Relaxed structures from a DFT study of interstitial H near the interface of amorphous Al2O3 on bixbyite In2O3(001)

They can include metastable forms and reference structures, such as a clean host or a free molecule. Learned potentials proposed many of the starting structures, and made any amorphous part.

A periodic cell (Al44HIn48O138, charge -1), relaxed in HSE06:
231
Lattice="10.1571 0 0 0 10.1571 0 0 0 26.5713" pbc="T T T"
O 9.558 3.171 0.004
O 6.484 3.951 0.203
O 1.93 4.476 0.182
O 3.854 9.424 0.352
In 2.645 7.723 0.938
In 0.091 4.914 1.047
In 0.199 9.798 1.096
In 7.864 2.648 1.16
In 2.705 2.792 1.207
In 5.316 5.391 1.226
In 7.599 7.713 1.156
In 5.258 0.526 1.267
O 9.297 1.205 2.114
O 1.179 6.397 2.129
O 6.301 9.057 2.134
O 4.177 4.01 2.237
O 3.986 6.756 2.304
O 1.704 9.124 2.418
O 3.638 1.317 2.543
O 8.747 4.114 2.484
O 6.765 6.301 2.513
O 9.061 8.627 2.478
O 6.476 1.686 2.642
O 1.361 3.609 2.651
In 7.811 0.092 3.343
In 2.638 5.215 3.315
In 9.974 2.66 3.687
In 0.475 7.725 3.655
In 5.504 7.727 3.665
In 4.894 2.653 3.767
In 2.65 0.132 3.993
In 7.781 5.204 4.055
O 3.994 8.699 4.744
O 1.34 1.685 4.827
O 6.428 3.662 4.811
O 9.094 6.787 4.8
O 8.737 1.256 4.863
O 3.645 4.115 4.903
O 1.72 6.339 4.87
O 6.774 9.16 4.854
O 6.31 6.417 5.224
O 1.243 9.093 5.204
O 4.08 1.309 5.273
O 9.195 4.018 5.253
In 0.146 0.482 6.225
In 2.675 2.689 6.235
In 7.761 2.684 6.225
In 5.207 4.883 6.24
In 0.145 5.571 6.23
In 2.666 7.759 6.22
In 7.742 7.76 6.219
In 5.216 9.944 6.214
O 6.328 1.348 7.158
O 1.265 4.041 7.19
O 4.089 6.425 7.189
O 9.17 9.11 7.169
O 6.789 4.119 7.538
O 8.724 6.353 7.546
O 3.634 9.188 7.535
O 1.702 1.27 7.574
O 9.108 1.72 7.622
O 1.325 6.808 7.635
O 6.398 8.737 7.623
O 4.015 3.655 7.664
In 7.74 0.168 8.4
In 2.683 5.241 8.455
In 0.472 2.709 8.756
In 5.562 2.701 8.777
In 4.856 7.772 8.774
In 9.952 7.785 8.765
In 2.674 0.159 9.102
In 7.752 5.249 9.093
O 6.413 6.813 9.847
O 6.786 1.299 9.91
O 3.999 1.724 9.909
O 9.089 3.67 9.858
O 1.656 4.132 9.946
O 1.327 8.761 9.889
O 8.734 9.231 9.92
O 3.633 6.4 9.96
O 1.237 1.365 10.328
O 6.353 4.066 10.275
O 9.192 6.447 10.309
O 4.08 9.159 10.307
In 5.183 0.541 11.322
In 2.635 2.679 11.331
In 7.769 2.748 11.3
In 0.134 4.898 11.3
In 2.694 7.822 11.31
In 7.728 7.84 11.256
In 0.128 10.015 11.313
In 5.303 5.582 11.381
O 3.938 4.13 12.031
O 6.282 9.158 12.211
O 1.225 6.458 12.348
O 9.203 1.396 12.389
O 6.466 1.731 12.586
O 8.781 4.145 12.627
O 6.844 6.515 12.616
O 9.11 8.798 12.635
O 1.326 3.658 12.745
O 4.032 6.9 12.707
O 1.698 9.222 12.657
O 3.662 1.389 12.834
H 6.179 4.266 12.994
In 7.683 0.147 13.421
In 2.708 5.279 13.381
In 5.075 2.933 13.722
In 0.385 7.758 13.805
In 9.993 2.762 13.931
In 5.521 7.79 13.924
In 7.804 5.289 14.114
In 2.582 0.14 14.243
O 3.851 4.306 14.808
O 8.909 6.968 14.869
O 6.986 8.992 14.877
O 4.175 9.142 14.981
O 1.089 1.445 15.1
O 8.701 1.128 15.222
O 5.82 1.344 15.159
O 6.841 3.602 15.259
O 9.421 4.216 15.339
O 6.111 6.184 15.29
O 2.117 6.303 15.257
O 1.12 8.928 15.426
Al 7.281 2.002 15.835
Al 7.995 8.071 15.918
Al 4.788 0.265 16.04
Al 10.155 0.19 16.089
O 3.354 1.228 16.344
Al 6.044 4.767 16.292
Al 3.109 4.989 16.28
O 1.662 3.926 16.491
Al 0.101 4.814 16.743
Al 1.72 7.36 16.655
Al 1.916 2.131 16.758
O 9.139 9.057 16.9
O 4.643 4.123 17.169
O 0.186 6.539 17.256
O 7.484 4.935 17.435
O 7.037 7.666 17.354
O 0.621 1.105 17.542
O 5.651 10.039 17.513
O 7.379 2.09 17.607
O 3.053 6.266 17.592
O 1.447 8.573 17.996
Al 9.85 8.132 18.32
Al 8.029 3.542 18.428
O 9.799 3.993 18.377
Al 7.457 6.368 18.414
Al 5.862 8.486 18.44
O 2.422 2.799 18.551
Al 4.14 3.228 18.592
Al 6.542 0.892 18.73
O 4.198 8.236 18.943
O 5.933 6.496 19.245
Al 0.734 0.71 19.273
Al 3.823 6.422 19.288
Al 2.584 8.753 19.3
O 5.007 1.837 19.406
O 8.775 6.989 19.439
Al 1.088 3.584 19.465
O 6.828 9.438 19.562
O 9.73 9.52 19.615
O 6.913 3.905 19.73
O 4.206 4.579 19.718
O 2.423 0.271 19.795
O 7.701 1.442 20.096
O 2.217 7.255 20.13
O 0.256 2.172 20.196
O 1.811 4.717 20.618
Al 5.898 5.274 20.609
Al 8.223 9.855 20.659
Al 3.921 1.012 20.782
Al 6.475 2.566 20.937
O 4.375 6.342 21.207
Al 8.505 6.825 21.241
O 3.079 2.428 21.537
Al 3.608 4.219 21.485
Al 1.576 6.3 21.457
Al 9.272 2.266 21.614
O 7.261 5.714 21.687
O 5.526 1.218 21.757
O 5.428 3.934 21.799
O 7.843 8.402 21.797
O 3.731 9.485 21.786
O 10.009 6.173 21.946
O 9.157 0.53 22.043
O 7.761 2.971 22.119
Al 3.996 7.721 22.221
O 0.184 3.386 22.554
O 2.357 7.303 22.763
Al 1.864 2.803 22.901
O 1.472 0.93 22.955
O 2.757 4.473 23.048
Al 6.902 4.226 23.095
Al 2.926 10.144 23.203
Al 10.149 0.051 23.416
Al 9.95 4.976 23.355
Al 6.911 8.318 23.352
Al 5.703 1.189 23.499
O 5.205 7.752 23.524
O 0.11 8.542 23.948
O 6.876 10.03 24.003
O 4.086 0.903 24.142
O 8.418 4.717 24.122
O 6.145 2.728 24.189
O 6.11 5.398 24.162
O 7.942 7.413 24.428
O 0.877 5.835 24.494
Al 1.748 7.633 24.495
O 2.503 9.289 24.629
O 1.659 3.003 24.672
O 9.471 1.01 24.801
Al 4.834 6.339 24.924
Al 2.391 4.759 25.021
Al 7.494 5.837 25.224
Al 7.905 0.329 25.402
O 3.139 6.777 25.377
Al 9.449 7.778 25.404
O 4.184 4.585 25.511
Al 0.445 2.183 25.622
Al 5.295 3.215 25.65
Al 3.201 0.418 25.759
O 6.049 6.712 26.293
O 0.88 8.04 26.314
O 8.608 9.132 26.333
O 6.918 1.144 26.539
O 4.207 1.95 26.45
O 8.794 6.333 26.516
O 1.564 1.09 26.567

A periodic cell (Al88HIn96O276, charge +1), relaxed in HSE06:
461
Lattice="10.1571 10.1571 0 -10.1571 10.1571 0 0 0 26.5713" pbc="T T T"
O -0.577 13.383 0.001
O -3.707 3.997 0.172
O -3.716 14.15 0.179
O 1.948 4.496 0.264
O 1.945 14.658 0.256
O -6.288 9.49 0.363
O 3.869 9.49 0.363
In -7.481 7.784 0.954
In 2.678 7.784 0.956
In -2.288 2.692 1.122
In 0.084 4.954 1.086
In -2.548 7.761 1.148
In 7.611 7.762 1.149
In 0.208 9.842 1.08
In -2.291 12.848 1.127
In 0.085 15.11 1.086
In 0.21 20.001 1.078
In 2.709 2.792 1.246
In 2.709 12.955 1.24
In -4.807 5.438 1.267
In 5.354 5.438 1.274
In -4.869 10.734 1.253
In 5.288 10.735 1.251
O -0.849 1.246 2.103
O 1.192 6.434 2.143
O -3.846 9.098 2.134
O 6.311 9.098 2.132
O -0.849 11.402 2.109
O 1.19 16.592 2.144
O -5.969 14.207 2.246
O 4.187 14.209 2.243
O -6.155 6.799 2.329
O 4.004 6.798 2.332
O -8.447 9.174 2.417
O 1.709 9.173 2.418
O -1.421 4.137 2.483
O -3.367 6.349 2.526
O -1.087 8.67 2.477
O -1.422 14.294 2.487
O -3.363 16.508 2.531
O -1.085 18.827 2.477
O -6.497 11.503 2.556
O 3.657 11.506 2.553
O -3.664 11.891 2.635
O 6.492 11.892 2.632
O 1.368 3.635 2.686
O 1.366 13.794 2.683
In 2.646 5.249 3.317
In -2.338 10.286 3.33
In 7.819 10.287 3.326
In 2.646 15.407 3.316
In 0.475 7.763 3.647
In 0.475 17.92 3.65
In -0.185 2.679 3.683
In -4.643 7.771 3.666
In 5.516 7.772 3.667
In -0.185 12.838 3.685
In -5.248 12.842 3.768
In 4.906 12.843 3.764
In -7.499 10.317 3.993
In 2.655 10.321 3.992
In -2.372 5.231 4.058
In -2.37 15.387 4.064
O 1.342 1.704 4.836
O -1.058 6.814 4.803
O -6.157 8.732 4.758
O 4 8.735 4.755
O 1.34 11.865 4.84
O -3.723 13.845 4.833
O 6.432 13.847 4.825
O -1.056 16.97 4.808
O 3.65 4.143 4.915
O 1.721 6.364 4.877
O -3.376 9.198 4.856
O 6.784 9.196 4.852
O -1.419 11.438 4.875
O 8.739 11.436 4.867
O 3.647 14.301 4.913
O 1.722 16.519 4.881
O -3.846 6.446 5.232
O 6.314 6.445 5.237
O -8.911 9.115 5.207
O 1.243 9.119 5.206
O -0.962 4.04 5.256
O -6.065 11.498 5.282
O 4.087 11.501 5.279
O -0.96 14.197 5.263
In 0.146 0.501 6.216
In -2.39 2.705 6.221
In 2.677 2.71 6.224
In 0.146 5.593 6.214
In -7.492 7.782 6.21
In -2.413 7.786 6.205
In 2.66 7.786 6.205
In 7.747 7.787 6.207
In -4.938 9.971 6.206
In 5.221 9.977 6.197
In 0.145 10.661 6.223
In -2.388 12.86 6.23
In 2.675 12.871 6.227
In -4.947 15.066 6.238
In 5.21 15.066 6.235
In 0.151 15.75 6.221
O 1.257 4.055 7.2
O -6.07 6.444 7.197
O 4.081 6.447 7.191
O -0.987 9.132 7.173
O -3.825 11.524 7.186
O 6.33 11.53 7.173
O 1.256 14.214 7.215
O -0.983 19.284 7.173
O -1.437 6.37 7.55
O -6.526 9.208 7.543
O 3.629 9.216 7.535
O -1.05 1.735 7.631
O -3.371 4.131 7.553
O 1.322 6.824 7.636
O -3.759 8.76 7.621
O 6.399 8.768 7.614
O -8.452 11.447 7.584
O 1.701 11.451 7.588
O -3.37 14.285 7.565
O -1.431 16.527 7.559
O 1.329 16.98 7.645
O -1.053 11.897 7.651
O -6.142 13.833 7.676
O 4.014 13.831 7.674
In 2.661 5.251 8.416
In -2.416 10.331 8.396
In 7.743 10.341 8.383
In 2.673 15.408 8.431
In -5.306 7.798 8.742
In -0.222 7.789 8.745
In 4.84 7.812 8.726
In 0.484 2.71 8.753
In -4.598 12.866 8.767
In 0.485 12.871 8.767
In 5.564 12.872 8.765
In -0.214 17.948 8.751
In -2.398 5.251 9.083
In -7.495 10.324 9.098
In 2.668 10.333 9.097
In -2.401 15.415 9.087
O -3.756 6.829 9.83
O 6.387 6.834 9.798
O -1.052 3.671 9.865
O 3.602 6.403 9.945
O 1.312 8.768 9.875
O -1.449 9.218 9.922
O 8.716 9.233 9.915
O -3.38 11.452 9.945
O 6.781 11.451 9.93
O -6.151 11.892 9.925
O 4.005 11.901 9.924
O -1.052 13.832 9.91
O 1.312 18.918 9.892
O 1.695 4.137 9.973
O 1.695 14.297 9.985
O 3.622 16.549 9.961
O 1.237 1.366 10.348
O -3.799 4.074 10.298
O -0.974 6.442 10.321
O -6.087 9.157 10.309
O 4.069 9.163 10.309
O -3.799 14.236 10.307
O -0.99 16.601 10.337
O 1.242 11.532 10.357
In 5.189 5.617 11.222
In 7.688 7.847 11.214
In -2.386 2.72 11.271
In 2.657 2.689 11.322
In 0.128 4.889 11.294
In -4.92 5.614 11.27
In -7.483 7.826 11.295
In -2.445 7.794 11.259
In 2.659 7.834 11.29
In 0.108 9.996 11.272
In -4.977 10.689 11.308
In 5.181 10.711 11.308
In -2.405 12.88 11.278
In 2.675 12.854 11.335
In 0.133 15.053 11.3
In 0.106 20.16 11.3
O -3.878 9.149 12.219
O 6.266 9.166 12.219
O -6.043 14.2 12.15
O 4.117 14.208 12.164
O -1.007 11.531 12.349
O -0.998 1.368 12.376
O 1.22 6.434 12.355
O 1.226 16.581 12.357
O -3.432 16.591 12.511
O -1.411 4.123 12.627
O -3.368 6.379 12.597
O -1.075 8.785 12.614
O 1.663 9.207 12.647
O -3.754 11.984 12.65
O 6.408 11.981 12.625
O -1.089 18.917 12.622
O 1.35 3.653 12.742
O -6.137 6.884 12.68
O 3.999 6.879 12.671
O -8.498 9.186 12.658
O 1.334 13.811 12.748
O -1.409 14.28 12.721
O -6.561 11.448 12.822
O 3.609 11.477 12.843
In 2.725 5.268 13.385
In -2.489 10.276 13.406
In 7.656 10.292 13.43
In 2.739 15.437 13.387
In 0.375 7.767 13.778
In -5.293 12.858 13.823
In 0.372 17.909 13.776
In -0.169 2.726 13.902
In -4.641 7.745 13.924
In 5.471 7.78 13.899
In -0.147 12.813 13.856
In 4.918 12.89 13.855
In -2.4 15.593 13.984
In -2.287 5.313 14.137
In -7.61 10.204 14.278
In 2.56 10.222 14.271
O 3.839 4.215 14.796
O -1.254 6.999 14.842
O 6.997 8.898 14.845
O 3.821 14.4 14.806
O -3.186 8.98 14.884
O -1.239 17.069 14.865
O -5.996 9.045 14.981
O 4.159 9.055 14.985
O 1.041 1.391 15.065
O -3.442 3.561 15.085
O 1.057 11.573 15.078
O -4.038 6.141 15.243
O -1.481 11.266 15.19
O 8.662 11.258 15.202
O -4.417 11.447 15.224
O 5.806 11.379 15.194
O -3.223 13.721 15.191
O -4.057 16.239 15.191
O -0.814 4.16 15.312
O 2.194 6.266 15.255
O 2.154 16.43 15.259
O 1.106 8.906 15.415
O 1.09 19.034 15.429
O -0.72 14.23 15.475
H -1.672 14.061 15.614
Al -2.928 12.062 15.827
Al 7.247 12.149 15.789
Al 8.004 8.037 15.945
Al -2.163 8.074 15.941
Al -0.032 0.163 16.089
Al -5.402 10.283 16.095
Al -0.001 10.311 16.093
Al 4.774 10.293 16.093
O 3.34 11.316 16.249
Al -4.115 4.736 16.253
Al 3.079 4.902 16.278
O -6.849 11.283 16.251
Al -4.064 14.879 16.28
Al 3.087 15.093 16.287
O 1.609 3.851 16.388
O 1.635 14.028 16.445
Al 1.903 2.075 16.718
Al 0.059 4.751 16.704
Al 1.691 7.254 16.677
Al 1.93 12.241 16.745
Al 1.691 17.469 16.662
O -1.011 9.049 16.913
Al 0.152 14.94 16.87
O -1.021 19.188 16.914
O -5.482 14.236 17.113
O 4.641 14.252 17.119
O 0.119 6.482 17.171
O 0.136 16.668 17.218
O 7.051 7.555 17.338
O -2.687 4.87 17.39
O -3.088 7.601 17.357
O -2.629 15.014 17.423
O 0.624 1.066 17.525
O 0.647 11.22 17.531
O 2.859 6.08 17.644
O -4.566 9.9 17.575
O 5.579 9.882 17.579
O -2.826 12.19 17.582
O 7.302 12.209 17.555
O 2.87 16.286 17.643
O 1.472 8.472 18.015
O 1.476 18.667 18.018
O -0.386 3.921 18.297
O 2.458 2.775 18.448
Al -2.154 3.464 18.409
Al -2.565 6.313 18.399
Al -0.287 8.121 18.351
O -0.357 14.079 18.392
Al -2.547 16.472 18.424
Al -0.276 18.3 18.369
O 2.469 12.917 18.485
Al -2.134 13.593 18.471
Al -4.29 8.297 18.578
Al 5.859 8.279 18.573
Al -5.977 13.353 18.56
Al 4.189 13.361 18.566
Al -3.649 10.966 18.739
Al 6.513 10.96 18.719
O -6.004 8.012 18.979
O 4.149 7.97 18.964
Al 1.103 3.587 19.342
Al 2.613 8.694 19.345
Al 0.77 10.835 19.273
Al -9.393 10.864 19.269
Al 3.351 6.194 19.405
O -3.949 6.588 19.392
O 6.225 6.585 19.407
O -1.25 6.941 19.439
Al -7.554 8.716 19.358
O -5.148 11.959 19.378
O 5.017 11.964 19.378
Al 1.139 13.7 19.426
Al 3.406 16.4 19.398
O -1.24 17.117 19.454
O -3.33 9.407 19.603
O 6.837 9.391 19.58
O -0.411 9.519 19.6
O -0.408 19.695 19.603
O -3.216 3.901 19.717
O 4.298 4.553 19.661
O -3.223 14.058 19.737
O 4.302 14.731 19.653
O -7.698 10.423 19.767
O 2.47 10.402 19.755
O 7.714 11.591 20.042
O -2.43 11.607 20.05
O 0.304 2.195 20.157
O 1.889 4.882 20.233
O 0.317 12.307 20.188
O 2.123 7.318 20.307
O 1.913 15.007 20.297
O 2.118 17.467 20.288
Al -4.205 5.308 20.596
Al -4.206 15.473 20.611
Al -1.905 9.824 20.663
Al 8.244 9.831 20.657
Al -6.22 11.173 20.783
Al 3.936 11.17 20.779
Al -3.657 12.726 20.94
Al 6.492 12.722 20.918
O -5.86 6.276 21.207
O 4.297 6.256 21.216
Al -1.579 6.777 21.252
Al -1.577 16.944 21.265
Al 3.705 4.238 21.424
Al 3.685 14.405 21.413
O -7.049 12.636 21.512
O 3.097 12.636 21.502
Al -0.889 2.266 21.56
Al 1.676 6.159 21.644
Al -0.881 12.409 21.582
Al 1.685 16.324 21.647
O -2.839 5.673 21.727
O -4.616 11.387 21.741
O 5.535 11.386 21.737
O -2.832 15.832 21.737
O -2.249 8.365 21.794
O 7.904 8.374 21.797
O -6.413 9.505 21.779
O 3.745 9.499 21.78
O -4.696 14.104 21.8
O 5.45 14.105 21.782
O -0.092 6.115 21.996
O -0.971 10.68 22.024
O 9.189 10.693 22.01
O -0.086 16.278 21.998
O -2.396 2.944 22.107
O -2.384 13.1 22.123
Al -6.153 7.727 22.202
Al 3.996 7.717 22.197
O 0.152 3.392 22.492
O 0.164 13.553 22.49
O 2.495 4.675 22.674
O 2.52 14.831 22.718
Al 1.829 2.863 22.812
Al 1.84 13.018 22.825
O 2.412 7.349 22.868
O 2.414 17.516 22.861
O -8.654 11.139 22.95
O 1.505 11.135 22.954
Al -3.21 4.239 23.088
Al -3.2 14.397 23.1
Al -7.211 10.165 23.21
Al 2.948 10.157 23.211
Al -3.202 8.307 23.342
Al 6.948 8.311 23.343
Al 0.016 0.09 23.406
Al -0.182 4.957 23.4
Al 0.022 10.239 23.416
Al -0.176 15.118 23.401
O -4.919 7.743 23.486
O 5.233 7.737 23.484
Al -4.418 11.355 23.489
Al 5.736 11.358 23.483
O 0.129 8.579 23.967
O -3.245 10.033 23.983
O 6.908 10.036 23.981
O 0.128 18.744 23.962
O -6.038 11.087 24.132
O 4.117 11.087 24.131
O -1.712 4.693 24.162
O -4.019 5.399 24.174
O -3.984 12.896 24.18
O 6.167 12.899 24.173
O -1.704 14.854 24.168
O -4.013 15.554 24.183
O -2.192 7.406 24.441
O -2.194 17.568 24.44
Al 1.772 7.707 24.548
Al 1.772 17.868 24.544
O 1.648 3.165 24.59
O 0.874 5.878 24.558
O 1.647 13.316 24.599
O 0.876 16.042 24.556
O -7.646 9.36 24.662
O 2.511 9.356 24.664
O -0.66 1.067 24.782
O -0.658 11.22 24.787
Al -5.315 6.355 24.901
Al 4.841 6.354 24.901
Al 2.335 15.029 25.147
Al 2.329 4.871 25.159
Al -2.648 5.832 25.245
Al -2.644 15.996 25.247
O 4.11 4.59 25.288
O 4.117 14.752 25.311
Al -0.691 7.792 25.408
Al -2.223 10.516 25.383
Al 7.933 10.52 25.38
Al -0.691 17.957 25.404
O 3.149 6.817 25.466
O 3.15 16.978 25.457
Al 0.473 2.266 25.58
Al 0.471 12.421 25.587
Al -4.891 13.432 25.587
Al 5.27 13.431 25.588
Al -6.926 10.641 25.759
Al 3.23 10.641 25.759
O -4.12 6.725 26.295
O 6.036 6.724 26.298
O 0.892 8.086 26.336
O -1.531 9.161 26.323
O 8.626 9.166 26.322
O 0.893 18.248 26.333
O -5.941 12.17 26.442
O 4.217 12.17 26.441
O -1.357 6.357 26.544
O -8.565 11.341 26.535
O -3.206 11.323 26.533
O 1.591 11.338 26.539
O 6.949 11.328 26.528
O -1.356 16.519 26.543
O -0.573 3.228 26.567
